InRuO4 (001) surface (P2/c), 10.4 Å slab; DFT-PBEsol (remark: not the ground state); calculated bandgap: 0.00 eV
Zn2SrF6 (010) surface (C2/m), 4.0 Å slab; HISS; calculated bandgap: 7.83 eV
WBaN3 (C2/m); DFT-HSE06; calculated bandgap: 2.12 eV
MgMn2Rh3 (P4/mmm), (101) surface, 11.4 Å film; DFT-PBEsol; calculated bandgap: 0.00 eV
Bi3AsS3 (P21/m), (010) surface, 4.1 Å film; r²SCAN+D3(BJ); calculated bandgap: 1.26 eV
Zr2Cu2SiGeAs2 (P-4m2); DFT-PBEsol; calculated bandgap: 0.00 eV
SnNiSb (R-3m); PBEsol+DMFT; calculated bandgap: 0.00 eV
LaSbO4 (C2/c), (001) surface, 6.1 Å film; HISS; calculated bandgap: 4.59 eV
HfScN2 (11-20) surface (R-3m), 9.5 Å slab; r²SCAN+SOC; calculated bandgap: 0.00 eV
aragonite CaCO3 (Pnma), (001) surface, 11.9 Å film; DFT-HSE06; calculated bandgap: 5.52 eV
YIn2GaAl3N7 (Cm); HSE12s; calculated bandgap: 2.62 eV
LiH2N (C2/c), two-dimensional (2D) nanosheet, 3-layer-thick film; DFT (LDA); calculated bandgap: 2.54 eV